formula & case & method & remark & per-cell infrared absorption intensity for light polarized normal to the surface [km/mol] \\
\hline
amorphous SiO2 with 4.1 OH per nm² & band of the N-C stretch of CH3 bonded to N (mixed with the C-C stretch of CH3 bonded to C; one mode per cell) at the reacting site after the step (O)2Hf(NEtMe)2* + H2O → (O)2Hf(NEtMe)(OH)* + HNEtMe (earlier: Hf(NEtMe)4 binds at O-H and loses NEtMe as HNEtMe, then the grafted group loses NEtMe as HNEtMe to another O-H), 1.5 nm² cell & PBEsol & not checked against measurements; one small patch, and a learned potential made the glass; the product may have lower forms & 4.7 \\